First-principles data

compound  symmetry  system  method  remark  result
H-covered 4H-SiC(0001)  -  band of the Si-H stretch of SiH bonded to three C (one mode per cell) at the reacting site before the step SiH3(g) + H* → SiH4(g) (at a surface Si atom), 1.0 nm² cell  PBEsol  not checked against measurements; rough, from few k-points  IIR per cell (in-plane, x + y) 0.0 km/mol
OH-covered amorphous SiO2 (4.1 nm⁻²)  -  etch step (*O)SiF3 + H2O(g) → *OH + SiF3(OH)(g) (H2O breaking the last Si-O back bond; once the site has reacted with 2 HF), Si site, starting bonds (Å): F 1.56, F 1.57, F 1.57, O 1.60, cell 1.45 nm²  transition-state theory on r2SCAN+rVV10  this method missed its lab check on barriers; one patch of a glass that a learned potential made; one site of one small amorphous model; the surface is metastable, as it has a lower form  base-10 logarithm of the forward rate per unoccupied site in s⁻¹, from the gas at 1 Torr, 25 °C -7.7; base-10 logarithm of the forward rate per unoccupied site in s⁻¹, from the gas at 1 Torr, 250 °C -4.0; base-10 logarithm of the forward rate per unoccupied site in s⁻¹, from the gas at 1 Torr, 600 °C -1.9; common logarithm of the elementary-step rate constant in s⁻¹ at 25 °C, referenced to the adsorbed state -4.3; common logarithm of the elementary-step rate constant in s⁻¹ at 250 °C, referenced to the adsorbed state 3.0; common logarithm of the elementary-step rate constant in s⁻¹ at 600 °C, referenced to the adsorbed state 6.9
Hf2PdSb3  P-4m2, no. 115  DFT-r2SCAN optimised crystal structure  r2SCAN + Boltzmann transport with a constant mean free path  this method missed its lab check; so anisotropic that a polycrystal's value can lie far from the mean  ordinary low-field Hall coefficient RH for B ∥ a at 295 K (negative for electrons) 8.39 ×10⁻¹⁰ m³/C; low-field ordinary RH (295 K, H ∥ c) -1.21 ×10⁻¹⁰ m³/C; direction-averaged initial slope dρ_H/dB of the ordinary Hall resistivity at 295 K (negative if electron-like) 5.19 ×10⁻¹⁰ m³/C
aqueous reaction of OH⁻ and N(CH3)4⁺ with Si(NHSiH3)3-NH2 (a model cluster for Si3N4) that breaks the Si–N bond  -  1 M pre-complexed etchant, +3 explicit H2O, associative route  ωB97M-V/C-PCM//B3LYP-D4  this method missed its lab check; the change with temperature is unreliable; ωB97M-V's Si-N barriers are far below those from measured etch rates  log10 of the Eyring rate constant per bond (s⁻¹) at 80 °C and 1 M preassociated etchant 3.2
decomposition of chemisorbed or physisorbed SiH2CH2CHCH2 to surface-bound SiHCH2CHCH2 and H on Co/Si-terminated CoSi(100)  -  -  optB88-vdW//rev-vdW-DF2  the same calculation in rev-vdW-DF2 missed its lab check; the top lies below the separated reactants or products  activation energy from the adsorbed reactant 0.21 eV
rhombohedral lanthanum aluminium oxide  -  vacancy-hydrogen pair (Vac_{La}–H_{i}), minimum-energy configuration at every charge state  HSE06  rough, as the host's stress is far from linear; not checked against measurements  lowest of the three principal elastic dipole components, charge -2, Fermi level pinned to the VBM (positive = lattice dilation) -6.3 eV; intermediate principal double-force moment of the defect (elastic dipole, positive = expansive), charge -2, Fermi level at the top of the valence band 2.3 eV; largest eigenvalue of the defect force-dipole tensor at charge -2, with the Fermi level at the valence band edge (positive when the defect expands the lattice) 6.7 eV
reaction Ti(N(CH3)2)2Cl2* + H* → Ti(N(CH3)2)2Cl* + HCl* on Al-terminated Al3Ti(110)  -  -  optB88-vdW//rev-vdW-DF2  this method puts whole depositions too far uphill  ΔE_rxn (species adsorbed separately) 1.51 eV
adsorbate-free W (110) facet  -  surface W atom (bonded to 10 W, and to O and C of the adsorbate; 0.1 Å above the adsorbate-free surface's top heavy atom) beside intact adsorbed CO, surface concentration Γ = 0.88 nm⁻²  r2SCAN ΔSCF on r2SCAN+rVV10 geometries  its lab check passed, but had no case like this  EB(W 4f7/2) (EF = 0, calibrated to one experimental line) 31.41 eV; W 4f7/2 binding energy shift relative to the substrate peak 0.02 eV; initial-state component of the W 4f7/2 binding energy shift with respect to the substrate line 0.18 eV; final-state (screening) contribution to the W 4f7/2 binding energy shift from the substrate line -0.16 eV
complexation equilibrium [Pd(H2O)4]²⁺ + C2O4²⁻ ⇌ [Pd(C2O4)(H2O)2] + 2 H2O in water  -  ligand, in any protonation state: oxalate  ωB97M-V/SMD//B3LYP-D4 with 12 explicit outer waters plus a DLPNO-CCSD(T) correction found without them  the same calculation in ωB97M-V/SMD missed its lab check; the method's mean absolute error on like measurements is 2.3 log units; a structure keeps a stray imaginary mode  base-10 logarithm of the binding constant K at 25 °C 13.0
diarsenic triselenide  C2/m, no. 12  copper substituting for arsenic (Cu_{As}), Wyckoff position 4i, 6-fold coordinated by Se, average bond length 2.68 Å  r2SCAN+rVV10 with HSE06 band edges  this method missed its lab check on levels  zero-phonon line for hole capture in charge state -2 0.60 eV
wurtzite CoO(0001) with 5.7 bridging OH per nm² (a model of cobalt's native oxide)  -  reaction aniline → NHPh* + H* (by N-H scission), 1.40 nm² cell  rev-vdW-DF2//r2SCAN+rVV10  r2SCAN+rVV10 missed its lab check on barriers; a lower path may exist; this method nearly closes the oxide's gap  apparent activation energy relative to the separated reactants -0.57 eV
Al(C2H5)3(ads) on (Al,Ni)-terminated NiAl(110) with C2H5(ads) already present at 5.3 nm⁻²  -  surface cell area 0.94 nm²  RPBE//rev-vdW-DF2  a rough estimate, and no saddle  energy for the molecule to squeeze through the adlayer, with the gas-phase molecule as zero 3.64 eV